Simulation summary

crystal & system & theory & remark & result \\
\hline
α-AlF3(01-12) at its fivefold site & reaction Al(NH3)2* + 3 F* → Al vacancy + AlF3(NH3)2(g) at a top Al atom (originally bonded to 5 F), 1.92 nm² cell & RPBE//r²SCAN+rVV10 & not checked against measurements; a state may be metastable & desorption energy of the etch product 1.84 eV \\
Si2Cl6 adsorbed on amorphous InGaZnO4 with 6.9 OH per nm² & coverage 0.86 per nm², reacted: split into Si2Cl5 (on O) and Cl (on Ga), 1 Si-Cl bond opened & RPBE-D3//r²SCAN+rVV10 & not checked against measurements; one small patch, and a learned potential made the glass; the surface is metastable, as it has a lower form; other products may be lower & reactive adsorption energy from the gas (negative if exothermic) -2.20 eV \\